{"formula": "isolated slab with 3 metal-atom layers built from bulk P42/nmc Hf0.5Zr0.5O2 in the (100) orientation", "case": "Miller indices referred to a 3.6 × 3.6 × 5.2 Å cell, alternating Hf and Zr planes, clean surface", "xc": "one-shot HSE06 on r2SCAN+rVV10 orbitals and geometries", "remark": "not checked against measurements; the film left that phase as it relaxed, and what it became depends on the search; the k-mesh can miss a band edge", "ionization energy of the surface with the higher vacuum level [eV]": 8.58, "computed E_g (counting any surface states) [eV]": 5.8}
{"formula": "free-standing (100) slab of polar orthorhombic (Pca21) ZrO2 with 6 cation layers", "case": "polar axis along c, 1×2 supercell, clean surfaces, 2 In substituting for Zr in the second cation layer, 1 O vacancy, both per 51 Å² supercell", "xc": "one-shot HSE06 on r2SCAN+rVV10 orbitals and geometries", "remark": "not checked against measurements; the k-mesh can miss a band edge", "ionization energy of the surface near the dopants [eV]": 8.52, "ionization energy (IE) on the side opposite the dopants [eV]": 8.34, "dopant-side electron affinity [eV]": 3.60, "depth of the conduction band minimum below the vacuum level of the far face [eV]": 3.42, "computed E_g (counting any surface states) [eV]": 4.9}
{"formula": "a free-standing (100) film of 6 cation layers cut from polar orthorhombic (Pca21) ZrO2", "case": "polar axis c, 1×2 cell, bare, doped with 1 Sn for Zr per 51 Å² cell, dopants in the second cation layer", "xc": "r2SCAN+rVV10", "remark": "not checked against measurements; the k-mesh can miss a band edge", "ionization energy of the surface near the dopants [eV]": 7.58, "ionization energy (IE) on the side opposite the dopants [eV]": 7.39, "dopant-side electron affinity [eV]": 3.76, "depth of the conduction band minimum below the vacuum level of the far face [eV]": 3.57, "computed E_g (counting any surface states) [eV]": 3.8}
{"formula": "isolated slab with 8 metal-atom layers built from bulk P42/nmc HfO2 in the (112) orientation", "case": "Miller indices referred to a 3.6 × 3.6 × 5.2 Å cell, under +3% biaxial strain, clean surfaces", "xc": "HSE06 on r2SCAN+rVV10 geometries", "remark": "not checked against measurements; it may have no barrier to the lower form; only metastable; the k-mesh can miss a band edge", "energy from the valence band maximum to the vacuum level (average of both surfaces) [eV]": 6.62, "χ (mean of both faces) [eV]": 1.52, "computed E_g (counting any surface states) [eV]": 5.1}
{"formula": "a free-standing (001) film of 6 cation layers cut from antipolar orthorhombic (Pbca) ZrO2", "case": "indexed on a 10.1 × 5.3 × 5.1 Å cell, bare, doped with 1 Ge for Zr per 53 Å² cell, dopants in the middle layers", "xc": "r2SCAN+rVV10", "remark": "not checked against measurements; the k-mesh can miss a band edge", "ionization energy of the surface with the higher vacuum level [eV]": 7.08, "ionisation energy on the lower-vacuum-level side [eV]": 6.94, "electron affinity of the surface with the higher vacuum level [eV]": 3.25, "lower-vacuum-level-side electron affinity [eV]": 3.11, "computed E_g (counting any surface states) [eV]": 3.8}
{"formula": "free-standing (100) slab of polar orthorhombic (Pca21) Hf0.5Zr0.5O2 with 6 cation layers", "case": "polar axis c, Hf and Zr in alternate planes, 1×2 cell, bare, doped with 1 Ta for Hf and 1 N for O per 51 Å² cell, dopants in the second cation layer at the face with the lower vacuum level before doping", "xc": "r2SCAN+rVV10", "remark": "not checked against measurements; the doped film is only metastable; the k-mesh can miss a band edge", "vacuum level minus VBM at the face whose vacuum level was higher before doping [eV]": 7.58, "IE at the face with the lower vacuum level in the undoped film [eV]": 7.32, "EA of the face with the higher vacuum level before doping [eV]": 3.81, "electron affinity at the face with the lower pre-doping vacuum level [eV]": 3.54, "computed E_g (counting any surface states) [eV]": 3.8}
{"formula": "free-standing (10-10) La2O3 slab (hexagonal, P-3m1) comprising 4 cation layers", "case": "indexing cell 3.9 × 3.9 × 6.1 Å, surface cell 2×1, H2O coverage per face: 2 per 48 Å²", "xc": "HSE06 on r2SCAN+rVV10 geometries", "remark": "this method missed its lab check; sensitive to the arrangement of H; the k-mesh can miss a band edge", "ionization energy from the bulk VBM at the surface with the higher vacuum level [eV]": 6.21, "ionisation energy from the bulk band edge (face with the lower vacuum level) [eV]": 6.00}
{"formula": "a free-standing (0001) film of 7 cation layers cut from wurtzite (P63mc) AlN", "case": "2×2 cell, with 3 × (OH⁻ added on the positive face and H⁺ added on the negative face), doped with 1 Lu for Al per 33 Å² cell, dopants in the outermost cation layer at the polarization's positive face", "xc": "r2SCAN+rVV10", "remark": "not checked against measurements; includes a lasting rearrangement of the host; sensitive to the arrangement of H; the k-mesh can miss a band edge; 4f levels left out", "ionization energy I at the face with positive polarization charge [eV]": 4.94, "ionization energy of the negative polar surface [eV]": 3.30, "depth of the conduction band minimum below the vacuum level of the positive polar face [eV]": 2.42, "electron affinity (negative polarization face) [eV]": 0.79, "computed E_g (counting any surface states) [eV]": 2.5}
{"formula": "a free-standing (110) film of 6 cation layers cut from rutile (P42/mnm) SnO2", "case": "2×1 cell, bare, doped with 2 In for Sn and 1 O vacancy per 43 Å² cell, dopants in the outermost cation layer", "xc": "one-shot HSE06 on r2SCAN+rVV10 orbitals and geometries", "remark": "not checked against measurements; the k-mesh can miss a band edge", "ionization energy of the surface near the dopants [eV]": 7.47, "ionization energy (IE) on the side opposite the dopants [eV]": 8.30, "dopant-side electron affinity [eV]": 5.42, "depth of the conduction band minimum below the vacuum level of the far face [eV]": 6.25, "computed E_g (counting any surface states) [eV]": 2.0}
{"formula": "freestanding (001)-oriented film of GeO2 in the α-PbO2 structure (Pbcn, 6 cation layers thick)", "case": "indexing cell 4.3 × 5.3 × 4.8 Å, surface cell 2×1, HF coverage per face: 2 per 46 Å²", "xc": "r2SCAN+rVV10", "remark": "the same calculation in HSE06 missed its lab check; sensitive to the arrangement of H; the k-mesh can miss a band edge", "bulk-referenced ionization potential (average of the two surfaces) [eV]": 8.61}
{"formula": "substrate-free (001) film of beta-Ga2O3 (C2/m) made up of 5 cationic layers", "case": "orientation given in the axes of a 12.2 × 3.0 × 5.8 Å cell, both faces clean", "xc": "one-shot HSE06 on r2SCAN+rVV10 orbitals and geometries", "remark": "not checked against measurements; the k-mesh can miss a band edge", "ionization energy of the surface with the higher vacuum level [eV]": 9.26, "electron affinity of the surface with the higher vacuum level [eV]": 6.31}
{"formula": "free-standing Al2O3(001) (θ parent phase, C2/m, thickness of 4 cation layers)", "case": "orientation given in the axes of a 11.8 × 2.9 × 5.6 Å cell, both faces clean", "xc": "one-shot HSE06 on r2SCAN+rVV10 orbitals and geometries", "remark": "not checked against measurements; it may have no barrier to the lower form; only metastable; the k-mesh can miss a band edge", "ionization energy of the surface with the higher vacuum level [eV]": 9.49, "ionisation energy on the lower-vacuum-level side [eV]": 7.11, "electron affinity of the surface with the higher vacuum level [eV]": 5.51, "lower-vacuum-level-side electron affinity [eV]": 3.13, "computed E_g (counting any surface states) [eV]": 4.0}